## PSeBr [#14]
HSE06 hybrid DFT results
calculated band gap: 2.53 eV

## NH4V(NH3)O(PO4) [P21]
r2SCAN+U+rVV10 results
stiffness coefficient c11: 67.0 GPa
stiffness coefficient c12: 36.8 GPa
stiffness coefficient c13: 37.6 GPa
stiffness coefficient c22: 90.2 GPa
stiffness coefficient c23: 30.3 GPa
stiffness coefficient c33: 62.0 GPa